DFT-r2SCAN gives a Ga atom (bonded to 4 O; 2.79 Å from the defect) at an O vacancy (charge +2; the missing O was bonded to 1 In, 1 Ga and 1 Zn; nearest metals In at 2.2 Å, Zn at 2.7 Å, Ga at 2.8 Å, Zn at 3.0 Å and Zn at 3.2 Å) in underdense amorphous InGaZnO4 of density 5.24 g/cm³ (remark: such values missed their lab check; a learned potential made the glass) a ⁷¹Ga C_Q of 29.3 MHz and an EFG asymmetry parameter η of 0.54.